Computed values

HfNbSb [Pnma]; DFT-r2SCAN; RMS Fermi velocity vF,rms 4.07 10⁵ m/s
antiperovskite Mn3RhN [Pm-3m, #221]; DFT-r2SCAN; RMS Fermi velocity vF,rms 3.48 10⁵ m/s; majority-minus-minority spin difference in the squared Drude plasma frequency Δ(ω_p²) 0.0 eV²
SrIrB [Cmce, #64]; DFT-r2SCAN; RMS Fermi velocity vF,rms 4.11 10⁵ m/s
LiAuAl2 [Fm-3m, #225]; DFT-r2SCAN; RMS Fermi velocity vF,rms 8.65 10⁵ m/s
YZrNi2Ge4 [Immm, #71]; DFT-r2SCAN; RMS Fermi velocity vF,rms 4.43 10⁵ m/s; maximum-to-minimum plasma frequency ratio 1.46
Zr3Ga5 [Cmcm, #63]; DFT-r2SCAN; RMS Fermi velocity vF,rms 4.31 10⁵ m/s
InTi4N3 [P-6m2, #187]; DFT-r2SCAN; RMS Fermi velocity vF,rms 2.61 10⁵ m/s
MnFe3Rh4 [R-3m, #166]; DFT-r2SCAN; RMS Fermi velocity vF,rms 4.90 10⁵ m/s; majority-minus-minority spin difference in the squared Drude plasma frequency Δ(ω_p²) 14.7 eV²
Ta2AlC MAX phase [P63/mmc, #194]; DFT-r2SCAN; RMS Fermi velocity vF,rms 6.86 10⁵ m/s
Sc4Sn2Ge [I-42d, #122]; DFT-r2SCAN; RMS Fermi velocity vF,rms 1.86 10⁵ m/s
La2C2I [C2/c]; DFT-r2SCAN; RMS Fermi velocity vF,rms 5.12 10⁵ m/s; intermediate plasma frequency ωp normalized to the smallest ωp 5.1
Sr4AlSi7 [R3, #146]; DFT-r2SCAN; RMS Fermi velocity vF,rms 4.22 10⁵ m/s
YFeSi [P4/nmm, #129]; DFT-r2SCAN; RMS Fermi velocity vF,rms 2.28 10⁵ m/s; majority-minus-minority spin difference in the squared Drude plasma frequency Δ(ω_p²) 1.3 eV²
RbGa7 [R-3m, #166]; DFT-r2SCAN; RMS Fermi velocity vF,rms 5.05 10⁵ m/s; intermediate plasma frequency ωp normalized to the smallest ωp 3.6
Ta2NbPd2 [I4/mmm, #139]; DFT-r2SCAN; RMS Fermi velocity vF,rms 4.66 10⁵ m/s
Mg6Ni16P7 [Fm-3m, #225]; DFT-r2SCAN; RMS Fermi velocity vF,rms 3.78 10⁵ m/s
LiLu3O4 [Pm-3m, #221]; DFT-r2SCAN; RMS Fermi velocity vF,rms 9.75 10⁵ m/s
Y5In3 [P63/mcm, #193]; DFT-r2SCAN; RMS Fermi velocity vF,rms 1.53 10⁵ m/s
Th3In [P4122]; DFT-r2SCAN; RMS Fermi velocity vF,rms 2.39 10⁵ m/s
Ca3Ga5 [Cmcm, #63]; DFT-r2SCAN; RMS Fermi velocity vF,rms 5.43 10⁵ m/s; intermediate plasma frequency ωp normalized to the smallest ωp 1.2
SrPdP [P-6m2, #187]; DFT-r2SCAN; RMS Fermi velocity vF,rms 6.83 10⁵ m/s; intermediate plasma frequency ωp normalized to the smallest ωp 10.2
BaMgGa [P4/nmm, #129]; DFT-r2SCAN; RMS Fermi velocity vF,rms 4.24 10⁵ m/s; intermediate plasma frequency ωp normalized to the smallest ωp 4.2
RbZrS2 [P63/mmc, #194]; DFT-r2SCAN; RMS Fermi velocity vF,rms 5.17 10⁵ m/s; intermediate plasma frequency ωp normalized to the smallest ωp 3.9
V2RhAl2 [I4/mmm, #139]; DFT-r2SCAN; RMS Fermi velocity vF,rms 3.99 10⁵ m/s; maximum-to-minimum plasma frequency ratio 1.73
V2C [Pbcn]; DFT-r2SCAN; RMS Fermi velocity vF,rms 2.37 10⁵ m/s
ScIrGe [Pnma]; DFT-r2SCAN; RMS Fermi velocity vF,rms 2.93 10⁵ m/s
ZrAuAl [Pnma, #62]; DFT-r2SCAN; RMS Fermi velocity vF,rms 3.99 10⁵ m/s
Zr2HCl4 [Pm, #6]; DFT-r2SCAN; RMS Fermi velocity vF,rms 2.82 10⁵ m/s; ωp,max/ωp,mid (r2SCAN) 1.8
Hf4Nb5H7 [I4mm, #107]; DFT-r2SCAN; RMS Fermi velocity vF,rms 3.73 10⁵ m/s; intermediate plasma frequency ωp normalized to the smallest ωp 2.9
zirconium dodecaboride [Fm-3m, #225]; DFT-r2SCAN; RMS Fermi velocity vF,rms 11.88 10⁵ m/s
PaP3 [C2/m, #12]; DFT-r2SCAN; RMS Fermi velocity vF,rms 2.80 10⁵ m/s
L12 TaCo3 [Pm-3m, #221]; DFT-r2SCAN; RMS Fermi velocity vF,rms 3.39 10⁵ m/s; majority-minus-minority spin difference in the squared Drude plasma frequency Δ(ω_p²) -6.4 eV²